Calculated properties

r2SCAN+rVV10 gives one Cs atom on free-standing monolayer 1H-WS2 with one W vacancy (where it lands) a Bader charge of Cs of 0.90 e, a Hirshfeld moment of Cs of 0.00 μB, a net spin moment of 1 μB and a shortest Cs-S distance of 3.35 Å.
r2SCAN+rVV10 predicts that one Cs atom on free-standing graphene with a six-atom hole (one ring) whose 6 rim atoms each carry one H (where it lands) has a Bader charge of Cs of 0.90 e, a Hirshfeld moment of Cs of 0.00 μB, a net spin moment of 0 μB and a shortest Cs-C distance of 3.19 Å.